reaction MoH2Cp2* → MoH2(cyclo[CCHCHCHCH])(Cp)* + H* on Si-terminated tetragonal MoSi2(112) precovered with 6.1 Cl per nm², 1.65 nm² cell by RPBE//rev-vdW-DF2 (remark: the surface itself rearranges; the layer rearranges into a higher form than its reference, and a lower one may exist; the search may have missed a lower arrangement of the layer; may include a further rebuilding of the surface; it binds differently on the clean surface) -> change in transition-state energy from the clean surface, with both energies relative to the gas 2.41 eV
gaseous MgCp(OtBu), name: (tert-butoxo)(cyclopentadienyl)magnesium by ωB97M-V//ωB97X-D3(BJ) -> cation relaxation energy (E$_{relaxed}$ − E$_{neutral}$ geometry) -0.37 eV